Simulation summary

At the r²SCAN level, a sheet of Ge2SSe (+2.4% biaxial strain in its plane) shows an electron affinity of 3.41 eV.
At the DFT-LDA level, a nanosheet of FeBi$_2$Se$_4$ (+6% biaxial strain in its plane) shows a density of states within about 0.2 eV of the Fermi level of 0.935 states/eV per atom, a spin polarisation near the Fermi level of -76.36 %, a largest spin moment on one atom of 3.193 μB, an energy relative to the unstrained cell of 47.08 meV/atom and a mean in-plane stress, positive in tension of 5.805 N/m.
According to GGA-PBE, monoclinic Ge$_2$SiN$_4$ (space group No. 6) (+1.2% shear strain between [001] and [010]) (remark: doubtful) has a hole mass (harmonic mean over directions) of 1.540 m_e.
According to optB88-vdW, a nanosheet of GeSb$_2$S$_4$ (+1% biaxial strain in its plane) (remark: doubtful) has an ionization potential of 5.26 eV.
According to GGA-PBEsol, rhombohedral LiAlPCl (space group No. 160) has a density of states within about 0.2 eV of the Fermi level of 0.445 states/eV per atom and a mean Fermi velocity of 2.203 10⁵ m/s.
According to GGA-PBE, tetragonal GaAlSb$_2$ (space group No. 115) has a bulk modulus of 47 GPa.
At the PET-OMat-S (machine-learned potential) level, HfWAlC (space group P-6m2) (at 4 GPa) shows a volume of 14.5 Å³ per atom.
According to CHGNet 0.3.0 (machine-learned potential), trigonal CoPd$_3$Cu$_2$Sn$_6$ (space group No. 164) (-3% uniaxial strain along [0001], other dimensions held) has an energy relative to the unstrained cell of 6.979 meV/atom and a uniaxial stress, positive in tension of -3.997 GPa.
According to MACE-MPA-0 (machine-learned potential), tetragonal BaMgHfZrO$_6$ (space group No. 82) has a volume of 13.6 Å³ per atom.
According to PET-OMat-S (machine-learned potential), CoNi3 (space group R-3m) (+3% biaxial strain in the (0001) plane, other dimensions held) has an energy relative to the unstrained cell of 26.75 meV/atom and a mean in-plane stress, positive in tension of 12.36 GPa.
At the EAM (force field) level, orthorhombic Co$_2$NiCu$_2$ (space group No. 44) (remark: without LO-TO splitting) shows a top optical phonon of 289 cm⁻¹.
At the GGA-PBE level, hexagonal Y$_2$SeTe$_2$ (space group No. 187) shows a density of 4.711 g/cm³, a mean distance to the nearest neighbour of 2.954 Å, a lattice constant a of 4.612 Å, a lattice constant c of 9.796 Å and a mean distance from the Se site to its 3 nearest neighbours of 2.663 Å.